First-principles data

the aqueous Ge(OH)3-OGe(OH)3 + NH3 reaction (Ge–O cleavage, GeO2 cluster model) (3 further explicit waters, etchant at 1 mol/L, associative path) was studied in ωB97M-V/SMD//B3LYP-D4 (remark: this method missed its lab check), where its ΔG of the reactant complex vs. separated reactants (25 °C) equals 12.9 kJ mol⁻¹, its Gibbs energy of activation Δ‡G for TS1 measured from the isolated reactants (formation of the Ge-N bond, 25 °C) equals 26.5 kJ mol⁻¹, its ΔG(INT1, adduct) at 25 °C relative to separated reactants equals 0.8 kJ mol⁻¹, its relative free energy of TS2 at 25 °C (Ge-O bond formation, separated reactants taken as zero) equals 29.1 kJ mol⁻¹, its Gibbs energy ΔG of the 2nd intermediate (addition complex) relative to the infinitely separated reactants at 25 °C equals 21.2 kJ mol⁻¹ and its TS3 Gibbs energy vs. free reactants (2 H transfers, 25 °C) equals 56.3 kJ mol⁻¹.

Within ωB97M-V/SMD//B3LYP-D4, the aqueous cleavage of the Sn-O bond of Sn(OH)3-OIn(OH)2(H2O) (a cluster model of an oxide of In, Ga, Zn or Sn, such as IGZO or ITO) by oxalic acid (3 further explicit waters, etchant at 1 mol/L, a path on which the metal first binds the new group) (remark: this method missed its lab check; includes the metal's uptake of water; the metal may hold too few waters; forms with a further bridge, which can be much lower, were left out) is found to have a ΔG of the reactant complex vs. separated reactants (25 °C) of -23.9 kJ mol⁻¹, a Gibbs free energy change from the separated reactants to the bond-intact intermediate bearing a new non-water ligand on the metal center at 25 °C of -72.4 kJ mol⁻¹, a G_rel(TS2) at 25 °C (Sn–O bond rupture, isolated reactants = 0) of -6.7 kJ mol⁻¹ and a Gibbs free energy of the product complex relative to the separated reactants at 25 °C of -21.7 kJ mol⁻¹.

Within ωB97M-V/C-PCM//B3LYP-D4, the aqueous Ti(OH)3-OTi(OH)3 + H2SO4 reaction (Ti–O cleavage, TiO2 cluster model) (3 further explicit waters, etchant at 1 mol/L, its parts already together, a path on which the metal first binds the new group) (remark: this method missed its lab check; includes the metal's uptake of water; the metal may hold too few waters; forms with a further bridge, which can be much lower, were left out) is found to have a ΔG of the reactant complex vs. separated reactants (25 °C) of -27.1 kJ mol⁻¹, a Gibbs energy of activation Δ‡G for TS1 measured from the isolated reactants (formation of the Ti-O bond, 25 °C) of 25.2 kJ mol⁻¹, a Gibbs free energy change from the separated reactants to the bond-intact intermediate bearing a new non-water ligand on the metal center at 25 °C of -45.7 kJ mol⁻¹ and a Gibbs free energy of the product complex relative to the separated reactants at 25 °C of -4.5 kJ mol⁻¹.

the aqueous cleavage of the Ge-Si bond of Ge(OSiH3)3-SiH3 (a cluster model of SiGe under its native oxide) by water (3 further explicit waters, in pure water, direct path with no adduct) was studied in ωB97M-V/SMD//B3LYP-D4 (remark: this method missed its lab check), where its ΔG of the reactant complex vs. separated reactants (25 °C) equals 24.6 kJ mol⁻¹, its Gibbs energy of activation Δ‡G at 25 °C referenced to the separated reactants (Ge–O bond making, Ge–Si bond breaking, hydrogen transfer) equals 183.6 kJ mol⁻¹ and its Gibbs free energy of the product complex relative to the separated reactants at 25 °C equals 9.5 kJ mol⁻¹.